Computed values

According to r2SCAN+rVV10, a shorted MIM capacitor with a wurtzite Al0.67Sc0.33N(0001) dielectric and Mo(110) electrodes (8 cation planes thick, ordered alloy with zigzag chains of the rarer cation, bcc Mo strained to fit the film, abrupt single-domain model, with Hf in place of all the outermost cations at its top interface) (remark: not checked against measurements) has a ferroelectric modulation of the two-interface mean electron barrier (P↑ minus P↓) of -0.22 eV, a [E(P↑) − E(P↓)]/A of -1.28 J m⁻² and a top electrode (TE) bias at which neither polarisation direction is energetically favoured (first-order approximation) of 0.59 V.
At the r2SCAN+rVV10 level, a shorted capacitor of polar (Pca21) Hf0.5Zr0.5O2 (001) between O-ended RuO2(100) electrodes (8 cation planes thick, ordered alloy, rutile RuO2 strained to fit the film, abrupt single-domain model, polarization counted from cubic fluorite, with 1 O removed for each outermost cation at its top interface) (remark: not checked against measurements; an electrode reconstructed; sensitive to spin) shows a ferroelectric modulation of the two-interface mean electron barrier (P↑ minus P↓) of 0.93 eV.